[r2SCAN with semicore states] amorphous InGaZnO₄, Ga atom (bonded to 4 O at 1.83 to 1.93 Å), defect-free, quenched sample 8 (remark: such values missed their lab check; a learned potential made the glass): quadrupole coupling C_Q of ⁷¹Ga = 23.9 MHz
[HSE06 on r2SCAN geometries] amorphous Ga₂O₃, Ga atom (bonded to 4 O; 3.94 Å from the defect) at interstitial H (charge -1; as H on metal; nearest metals Ga at 1.6 Å, Ga at 1.7 Å, Ga at 2.5 Å, Ga at 2.6 Å and Ga at 3.2 Å) (remark: such values missed their lab check; a learned potential made the glass; usually not the lowest form at this charge): quadrupole coupling C_Q of ⁷¹Ga = 18.4 MHz
[HSE06 on r2SCAN geometries] amorphous In-Ga-Zn oxide (In:Ga:Zn = 2:2:1), Ga atom (bonded to 4 O at 1.84 to 1.89 Å), defect-free, quenched sample 6 (remark: such values missed their lab check; a learned potential made the glass): quadrupole coupling C_Q of ⁷¹Ga = 16.9 MHz
[r2SCAN with semicore states] amorphous InGaZnO_x (In/Ga/Zn molar ratio 1/3/2), Ga atom (bonded to 4 O at 1.79 to 1.84 Å), defect-free, quenched sample 5 (remark: such values missed their lab check; a learned potential made the glass): quadrupole coupling C_Q of ⁷¹Ga = 12.2 MHz